First-principles data

formula; system; theory; remark; base-10 logarithm of the reaction probability per incident gas molecule at 300 °C, if not blocked by the layer
dissociation of adsorbed HCOOH to adsorbed HCO and OH on the Mo(110) surface with CO preadsorbed at a coverage of 10.7 nm⁻²; 1.12 nm² surface supercell; harmonic transition-state theory on RPBE//rev-vdW-DF2; "the barrier may be too high, as the path starts above the reactants' lowest state; any barrier to entering the layer is left out"; -22.2